Within scalar-relativistic r2SCAN, the isolated neutral Se–Cs diatomic system (lowest-energy state found, μ > 0 for Cs(δ+) polarity) is found to have a dipole moment (0.7 Å apart) of -0.09 D, a dipole moment (0.8 Å apart) of 0.48 D, a dipole moment (0.9 Å apart) of 1.18 D, a dipole moment (1 Å apart) of 1.55 D, a dipole moment (1.1 Å apart) of 1.58 D and a dipole moment (1.2 Å apart) of 1.52 D. Within PBE0-D3(BJ), gaseous ScCl2(OEt) is found to have a dipole moment of 3.56 D, a HOMO energy of -8.49 eV, a theoretical HOMO-LUMO gap of 6.03 eV, a zero-point energy of 190.3 kJ/mol, a standard entropy at 298 K of 415 J/(mol K) and a harmonic wavenumber of the strongest infrared band of 1204 cm-1.